DFT results

At the DFT (PBE) level, Pt3Zn5 (space group Pmm2) (+1.5% biaxial strain in the (001) plane, other dimensions held) shows a nearest-neighbor distance averaged over all atoms of 2.653 Å, a d_min(Zn–first shell) of 2.630 Å and a maximum distance from Zn to its first-shell neighbors of 2.944 Å.
According to DFT (PBE), LaPtSb (space group P-6m2) has a C13 of 44.04 GPa, a C33 of 98.86 GPa, a C44 of 31.62 GPa, a ν_H of 0.361, a longitudinal wave speed c_L in a polycrystal of 3.544 km s⁻¹ and a transverse sound velocity v_t of the polycrystalline aggregate of 1.655 km s⁻¹.
According to SevenNet-0 (machine-learned potential), Sn6GeSi3 (space group Cm) has a min. optical phonon freq. at Γ (imag. as negative) of 39.20 cm-1.
At the DFT (PBEsol) level, Ba2Zr2Ge3O12 (space group R-3) shows an E_form of -2.53 eV/atom.
According to DFT (PBEsol), CoPdNi2Si8 (space group Cm) (under biaxial strain of -1.6% in the (001) plane) has a mean density of states in a window of roughly ±0.4 eV centred on E_F of 0.221 states/eV per atom, an energy difference ΔE with respect to the unstrained lattice of 4.272 meV per atom and an avg. in-plane stress (+ = tension) of -3.209 GPa.
At the r2SCAN meta-GGA level, GaB2N2P (space group P3m1) shows a hole conductivity effective mass (directional harmonic mean) of 0.363 mₑ, a G_VRH of 115.5 GPa, a Young's modulus (Voigt–Reuss–Hill average) of 293.4 GPa, a C11 of 333.4 GPa and a C12 of 194.1 GPa.
According to r2SCAN meta-GGA, Pd2CuSn (space group P-6m2) (at the lattice parameters of Au2CuSn) has a mean density of states in a window of roughly ±0.2 eV centred on E_F of 0.514 states/eV per atom and a mean Fermi velocity ⟨v_F⟩ of 5.811 10⁵ m/s.
At the DFT (PBEsol) level, CdZn3O4 (space group Cm) shows an E_form of -1.34 eV/atom.